[r2SCAN+rVV10//rev-vdW-DF2] Ru(Me-amd) adsorbed on Ru(0001), Me-amd: N,N'-dimethylacetamidinate (remark: the same calculation in rev-vdW-DF2 missed its lab check): formation energy (reference phases: Ru(s), CH4(g), NH3(g), H2(g)) = 4.46 eV
[optB88-vdW//rev-vdW-DF2] Al/Sc-terminated Al3Sc(111) with adsorbed Al(C2H5)3I (remark: the same calculation in rev-vdW-DF2 missed its lab check): formation energy (reference phases: Al(s), CH4(g), HI(g), H2(g)) = 1.09 eV
[RPBE//rev-vdW-DF2] PtCp adsorbed on Si-terminated PtSi(011) (axes b < a < c) (remark: the same calculation in rev-vdW-DF2 missed its lab check): ΔEf (vs. Pt(s), CH4(g), H2(g)) = 6.24 eV
[rev-vdW-DF2] MoI adsorbed on Mo(110) precovered with 6.2 O per nm², 1.12 nm² cell (remark: this method missed its lab check on clean surfaces): ΔEf (vs. Mo(s), HI(g), H2(g)) = -0.23 eV
[HISS] interstitial O in amorphous In-Ga oxide (In:Ga = 1:1), at a site where it rests at charge 0 as a peroxide ion, with O bonded to Ga at 1.96 Å, Ga at 2.01 Å, and O bonded to Ga at 1.89 Å, Fermi level at the conduction band minimum, against ½O2 (remark: a learned potential made the glass; not checked against measurements, and a related check on crystals missed; a single hole may be bound too weakly; one site in one model): charged-state formation energy (q = -1) = 0.06 eV
[RPBE//rev-vdW-DF2] CH2CH adsorbed on Si-terminated NbSi2(10-12) (remark: the same calculation in rev-vdW-DF2 missed its lab check): ΔE_form (ref. CH4(g) and H2(g)) = 2.17 eV
[DD-PBE0] hydrogen substituting for oxygen (H_O) in a-InGaZnO4 at a low density of 5.24 g/cm³, averaged over sites, Fermi level at EC, chemical potentials from ½O2 and ½H2 (remark: a learned potential made the glass; not checked against measurements): charged-state formation energy (q = +1) = 3.85 eV
[r2SCAN+rVV10//rev-vdW-DF2] Ni(tmeda)(C2H4)Cl adsorbed on Al/Ni-terminated NiAl(110), tmeda: tetramethylethylenediamine (remark: the same calculation in rev-vdW-DF2 missed its lab check; a bond is so stretched that an adsorbate may be little more than its pieces; some starts fell apart, so it may be short-lived): formation energy w.r.t. Ni(s) + CH4(g) + NH3(g) + HCl(g) + H2(g) = 6.64 eV
[rev-vdW-DF2] adsorbed hydrogen atom on a rhodium (111) surface already carrying 2.5 cyclopentadienyl ligands per square nanometer, supercell area of 1.57 nm² (remark: this method missed its lab check on clean surfaces): formation energy with H2(g) as the reference state = -0.45 eV
[r2SCAN+rVV10//rev-vdW-DF2] CCCCC adsorbed on Al/Co-terminated CoAl(110) (remark: the same calculation in rev-vdW-DF2 missed its lab check; the slab's lower magnetic state isn't used): ΔE_form (ref. CH4(g) and H2(g)) = 9.06 eV
[r2SCAN] substitutional fluorine impurity (F_O) in an amorphous oxide of In and Zn in the atomic ratio 1:3, EF = EC, relative to ½F2 and ½O2, O site bonded in the pristine host to Zn at 1.98, 2.03 and 2.04 Å and In at 2.06 Å (remark: a learned potential made the glass; not checked against measurements; one site in one model): charged-state formation energy (q = +1) = -1.71 eV
[r2SCAN+rVV10//rev-vdW-DF2] atomic C adsorbed on Al-terminated Al3Ta(110) (remark: the same calculation in rev-vdW-DF2 missed its lab check): ΔE_form (ref. CH4(g) and H2(g)) = 2.85 eV
[r2SCAN] F interstitial in amorphous In-Ga-Zn-O (In:Ga:Zn = 1:2:1), at a site where it rests at charge -1 as a fluoride ion, with F bonded to Ga at 2.18 Å, In at 2.19 Å, Zn at 2.49 Å, Fermi level at the conduction band minimum, against ½F2 (remark: a learned potential made the glass; not checked against measurements; one site in one model): charged-state formation energy (q = -1) = -3.05 eV
[optB88-vdW//rev-vdW-DF2] CH2 adsorbed on silicon-terminated CoSi2(111) after deposition of 16.1 at./nm² of silicon, supercell area of 1.12 nm² (remark: the same calculation in rev-vdW-DF2 missed its lab check on clean surfaces): ΔE_form (ref. CH4(g) and H2(g)) = 1.40 eV, ΔE_ads relative to the clean surface (positive = weaker adsorption) = 0.59 eV
[HISS] O interstitial in amorphous In-Ga-Zn-O (In:Ga:Zn = 2:1:2), site forming a peroxide in charge state 0, one O bonded to Ga (2.05 Å) and In (2.24 Å), the other to Ga (1.91 Å) and In (2.21 Å), Fermi level at the CBM, relative to ½O2 (remark: a learned potential made the glass; not checked against measurements, and a related check on crystals missed; one site in one model): charged-state formation energy (q = 0) = 1.05 eV, charged-state formation energy (q = -2) = -1.32 eV
[rev-vdW-DF2] CCHCHCHCC(ads) on β-Mo2N(001) (Mo/N-term.) (remark: this method missed its lab check): ΔE_form (ref. CH4(g) and H2(g)) = 5.75 eV
[optB88-vdW//rev-vdW-DF2] CHCCHC adsorbed on the Ni (111) facet (remark: the same calculation in rev-vdW-DF2 missed its lab check): ΔE_form (ref. CH4(g) and H2(g)) = 5.01 eV
[rev-vdW-DF2] Co/Si-terminated CoSi(100) with adsorbed CNC(CH2)NC (remark: this method missed its lab check): reaction energy to form it from the gases CH4, NH3 and H2 = 6.66 eV
[rev-vdW-DF2] CH2CH2OH adsorbed on the W (110) facet (remark: this method missed its lab check): reaction energy to form it from the gases CH4, H2O and H2 = 0.83 eV
[r2SCAN+rVV10//rev-vdW-DF2] CCCH2O adsorbed on the Cu (111) facet (remark: the same calculation in rev-vdW-DF2 missed its lab check): reaction energy to form it from the gases CH4, H2O and H2 = 5.60 eV
[r2SCAN+rVV10//rev-vdW-DF2] Cu(P(CH3)3) adsorbed on Al-terminated θ-CuAl2(001) (remark: the same calculation in rev-vdW-DF2 missed its lab check): formation energy (reference phases: Cu(s), CH4(g), PH3(g), H2(g)) = 0.09 eV
[r2SCAN+rVV10//rev-vdW-DF2] CHCHCHC adsorbed on the (110) facet of Mo3Si with Si as the terminating layer (remark: the same calculation in rev-vdW-DF2 missed its lab check): ΔE_form (ref. CH4(g) and H2(g)) = 4.98 eV
[r2SCAN+rVV10//rev-vdW-DF2] TiH(CH3)Cl2 adsorbed on the (110) facet of Al3Ti with Al as the terminating layer (remark: the same calculation in rev-vdW-DF2 missed its lab check): formation energy (reference phases: Ti(s), CH4(g), HCl(g), H2(g)) = -4.22 eV
[r2SCAN] near-interfacial V_O in an amorphous HfO2/InGaZn4O7 bilayer, both layers amorphous, distance to interface 1 = 0.2 Å, in a-HfO2, neighbors 2 × Hf, 1 × Zn, EF − E_VBM(a-InGaZn4O7) = 0, μ from the O2 molecule (remark: one site in one model; not checked against measurements): ΔHf (q = 0) = 5.96 eV